Calculated properties

Formula; Space group; Case; Method; Remark; Result
ditantalum pentoxide (Ta2O5); Pmmn, orthorhombic; indium at the tantalum position (In_{Ta}), dopant: In, 25%; r²SCAN; doubtful: the moment doesn't fit the electron count, so bands are partly filled on this k-mesh; "M_tot per cell 1.267 μ_B; largest single-site spin moment (m_max) 0.849 μ_B"
delafossite CuAlO2; R-3m; Pt substituting for Al, 1 in 16; r²SCAN; -; "M_tot per cell 1 μ_B; largest single-site spin moment (m_max) 0.588 μ_B"
NiHgF6; R-3, rhombohedral; neutral mercury vacancy (V_{Hg}), 32 atoms per supercell; PBEsol+U; -; "M_tot per cell 2 μ_B; largest single-site spin moment (m_max) 0.189 μ_B"
tellurium(VI) oxide (TeO3); P6322, hexagonal; vanadium at the tellurium position, 1 in every 12 substituted; r²SCAN; -; "M_tot per cell 1 μ_B; largest single-site spin moment (m_max) 0.143 μ_B"
YTiSi2O7; C2, monoclinic; hydrogen at the oxygen position (H_{O}) (site 2 of 4), dopant: H, 7.14%; HLE16; -; "M_tot per cell 3 μ_B; largest single-site spin moment (m_max) 1.580 μ_B"
manganese disulphide (MnS2); Pm, monoclinic; neutral sulfur vacancy (V_{S}) (site 2 of 4), 24 atoms per supercell; r2SCAN+rVV10; doubtful: a label or description may not fit the structure that was computed; "M_tot per cell 0.082 μ_B; largest single-site spin moment (m_max) 3.333 μ_B"
RbLiTeCl6; P312, trigonal; neutral interstitial lithium (Li_{i}), 27 atoms per supercell; r2SCAN+D4; -; "M_tot per cell 1 μ_B; largest single-site spin moment (m_max) 0.140 μ_B"
In3GaAs3Sb; P1, triclinic; iron at the gallium position (Fe_{Ga}), 1 in every 4 substituted; r²SCAN; -; "M_tot per cell 4.961 μ_B; largest single-site spin moment (m_max) 3.582 μ_B"
titanite-type CaGe2O5; C2/c, monoclinic; vanadium at the germanium position (6-fold site), 1 in every 8 substituted; GGA-PBEsol; -; "M_tot per cell 1 μ_B; largest single-site spin moment (m_max) 0.796 μ_B"
In2S3; R-3c; Pd substituting for In, 6.25% Pd; BEEF-vdW; doubtful: the moment doesn't fit the electron count, so bands are partly filled on this k-mesh; "M_tot per cell 0.750 μ_B; largest single-site spin moment (m_max) 0.282 μ_B"
lithium hexahydridoplatinate(IV) (Li2PtH6); Fm-3m, cubic; indium at the platinum position (In_{Pt}), 1 in every 8 substituted; r²SCAN; -; "M_tot per cell 1 μ_B; largest single-site spin moment (m_max) 0.122 μ_B"
Bi2Se2ClI; P3m1; S substituting for I, 1 in 4; rVV10; -; "M_tot per cell 0.999 μ_B; largest single-site spin moment (m_max) 0.288 μ_B"
B6P3AsSb2; Cm, monoclinic; selenium at the antimony position (Se_{Sb}) (site 2 of 2), 1 in every 12 substituted; GGA-PBEsol; doubtful; "M_tot per cell 0.105 μ_B; largest single-site spin moment (m_max) 0.021 μ_B"
L12 MnNi3; Pm-3m; Ge substituting for Ni, 1 in 24; LDA; doubtful; M_tot per cell 34.41 μ_B
MgCdSe2; P3m1, trigonal; phosphorus at the selenium position (P_{Se}) (site 5 of 6), 1 in every 24 substituted; M05; -; "M_tot per cell 1 μ_B; largest single-site spin moment (m_max) 0.287 μ_B"
SrCuSF; P4/nmm, tetragonal; phosphorus at the sulfur position (P_{S}), 1 in every 8 substituted; HLE16; doubtful; "M_tot per cell 0.328 μ_B; largest single-site spin moment (m_max) 0.072 μ_B"
caesium hexachlororuthenate(IV) (Cs2RuCl6); Fm-3m, cubic; strontium at the cesium position (Sr_{Cs}), 1 in every 8 substituted; GGA-PBEsol; -; "M_tot per cell 7 μ_B; largest single-site spin moment (m_max) 1.204 μ_B"
β-gallium sesquioxide; -; nickel at the gallium position (Ni_{Ga}) (6-fold site), dopant: Ni, 25%; HSE; -; "M_tot per cell 1 μ_B; largest single-site spin moment (m_max) 0.858 μ_B"
In4Ga3P2As5; R3m, rhombohedral; neutral interstitial phosphorus (P_{i}), 42 atoms per supercell; r2SCAN+D4; -; "M_tot per cell 0.983 μ_B; largest single-site spin moment (m_max) 0.179 μ_B"
La3NiInSbS6; P1, triclinic; near configuration; r²SCAN; not the ground state; "M_tot per cell 4 μ_B; largest single-site spin moment (m_max) 1.408 μ_B"
YCd2BiO6; R3; Ti substituting for Bi, 1 in 4; GGA-PBEsol; -; "M_tot per cell 1 μ_B; largest single-site spin moment (m_max) 0.168 μ_B"
CoB2SnO6; R-3, rhombohedral; bismuth at the tin position (Bi_{Sn}), 1 in every 4 substituted; r2SCAN+rVV10; -; "M_tot per cell 13 μ_B; largest single-site spin moment (m_max) 2.773 μ_B"
aluminium thiophosphate (AlPS4); C2/m, monoclinic; neutral interstitial phosphorus (P_{i}), 48 atoms per supercell; vdW-DF2; -; M_tot per cell 1.002 μ_B
silicon(IV) oxide (SiO2); P1, triclinic; cadmium at the silicon position (Cd_{Si}) (site 2 of 4), 1 in every 8 substituted; rSCAN; -; "M_tot per cell 2 μ_B; largest single-site spin moment (m_max) 0.629 μ_B"